DFT results

formula & space group & system & theory & result \\
\hline
MgAl$_{2}$SnO$_{6}$ (magnesium aluminum tin oxide) & P1 & - & r2SCAN & calculated least direct gap 3.36 eV \\
CaV2O6 & C2/m & - & HSE06 & calculated least direct gap 4.44 eV \\
AuInO$_{2}$ (gold indium oxide) & R$\bar{3}$m & - & HSE06 & calculated least direct gap 2.47 eV \\
VSb3S6 & P21/m & - & r2SCAN+rVV10 & calculated least direct gap 0.52 eV \\
InTiF4 & Pnna & - & r2SCAN+U & calculated least direct gap 2.16 eV \\
chlorine azide (N$_{3}$Cl) & Cmc2$_{1}$ & - & HSE06+D3 & calculated least direct gap 3.89 eV; density 1.77 g/cm³; energy above competing phases 832 meV/atom \\
Ni$_{2}$SiO$_{5}$ & C2/m & - & HSE06 & calculated least direct gap 1.32 eV; density 4.27 g/cm³ \\
Co$_{2}$TeBr$_{2}$ & I$\bar{4}$m2 & - & HSE06 & calculated least direct gap 2.65 eV \\
UReO$_{6}$ (uranium rhenium oxide) & P2$_{1}$/c & - & r2SCAN+rVV10 & calculated least direct gap 0.42 eV \\
CeThO4 & R-3m & - & HSE06 & calculated least direct gap 3.61 eV \\
Fe$_{2}$GeO$_{5}$ & Pnnm & - & HSE06 & calculated least direct gap 3.09 eV; density 4.30 g/cm³; energy above competing phases -7 meV/atom \\
BaTaNS$_{2}$ & P4mm & - & r2SCAN+rVV10 & calculated least direct gap 0.29 eV \\
MgB$_{3}$C$_{2}$N & C2/c & - & HSE06 & calculated least direct gap 1.56 eV \\
Ba$_{3}$P$_{2}$F$_{4}$ & C222 & - & r2SCANh & calculated least direct gap 1.28 eV; calculated band gap with spin-orbit coupling 1.28 eV; density 4.33 g/cm³; energy above competing phases 34 meV/atom \\
intermetallic HfOsIrGa & F$\bar{4}$3m & - & r2SCAN+rVV10 & calculated least direct gap 0.15 eV \\
BaY$_{2}$TiO$_{6}$ (barium yttrium titanium oxide) & R3 & - & r2SCAN & calculated least direct gap 3.12 eV \\
Ca$_{5}$As$_{8}$ (calcium arsenide) & C2/m & - & HSE06 & calculated least direct gap 1.45 eV \\
Rb$_{3}$Ni$_{2}$Cl$_{9}$ (rubidium nickel chloride) & P2/c & - & r2SCAN & calculated least direct gap 0.19 eV \\
Re(NH$_{3}$)$_{2}$O(OH)$_{2}$ & P1 & - & HSE06 & calculated least direct gap 0.91 eV \\
TiSiOF$_{6}$ & P2$_{1}$/c & - & r2SCAN+rVV10 & calculated least direct gap 3.13 eV \\
GdRuO3 & Pnma & - & HSE06 & calculated least direct gap 1.78 eV; calculated band gap with spin-orbit coupling 1.72 eV \\
NbP2Se7 & C2/m & no spin & r2SCAN+rVV10 & calculated least direct gap 1.02 eV \\
KAlGe (potassium aluminum germanide) & Pnma & - & HSEsol & calculated least direct gap 0.75 eV; calculated band gap with spin-orbit coupling 0.39 eV; density 3.41 g/cm³; energy above competing phases 89 meV/atom \\
SiBI7 & R3 & - & HSE06 & calculated least direct gap 3.67 eV \\